Computed values

PBEsol run on PtSe2, isolated sheet, in-plane uniaxial ε = +1%, ⊥ shortest lattice translation (remark: without LO-TO splitting) finished: highest Γ-point phonon frequency = 230 cm⁻¹
LDA run on rhombohedral CdCl2 (R-3m, #166), under biaxial strain of -0.75% in the (0001) plane (remark: without LO-TO splitting) finished: highest Γ-point phonon frequency = 235 cm⁻¹